According to DFT-PBE, BaCoAgIn2 (I4mm) (remark: doubtful: it includes the strain energy of another functional's geometry) has a formation enthalpy of -0.05 eV atom⁻¹.